When Nb4O11Ti2V4 (C2/m) is calculated with r²SCAN+U, the shear modulus G is 118 GPa and the E-modulus is 297 GPa.